gas-phase oxidative addition RhCp + CH3CH2I → Rh(C2H5)CpI
functional: PBE0-D3(BJ)//ωB97X-D3(BJ)
remark: the same calculation in ωB97M-V missed its lab check on transition metals' reaction enthalpies
enthalpy change from reactants to products at 298 K: -257.0 kJ mol⁻¹

reaction Co(acac)2* + H* → Co(acac)* + Hacac* on Co/Si-terminated CoSi(100), Hacac: acetylacetone (enol), acac: acetylacetonate
functional: harmonic transition-state theory on RPBE//rev-vdW-DF2
remark: DFT didn't follow the whole path
log10 of the forward rate constant in site⁻¹ s⁻¹ at 200 °C and unit coverages: 2.0
log10 of the forward rate constant in site⁻¹ s⁻¹ at 300 °C and unit coverages: 4.2
log10 of the forward rate constant in site⁻¹ s⁻¹ at 400 °C and unit coverages: 5.7
log10(k_rev/s⁻¹) at 300 °C, per site at unit coverages: 3.5